When a (01-15)-oriented Cu₃TeS₃Cl surface (space group R3m) is calculated with r²SCAN (remark: may be polar), the specific surface energy is 0.22 J m⁻².